{"formula": "(111)-oriented copper with 4.6 × 10¹⁴ iodine atoms/cm² added to its bare surface", "case": "recoil ejection of CuI from the surface, outward-normal kick to the whole CuI group incl. shared ligands, 9 Cu-Cu and 2 I-Cu bonds to the surface, Cu 2.22 Å below the highest atom, 0.66 nm² cell, 0 K, single trajectory at 6.109 eV recoil", "xc": "r2SCAN molecular dynamics", "upward displacement of the CuI after 190.18 fs [Å]": 3.58, "upward displacement of the CuI after 226.05 fs [Å]": 4.06, "upward displacement of the CuI after 261.74 fs [Å]": 4.50, "upward displacement of the CuI after 309.57 fs [Å]": 5.04, "upward displacement of the CuI after 363.38 fs [Å]": 5.55, "upward displacement of the CuI after 429.15 fs [Å]": 6.00}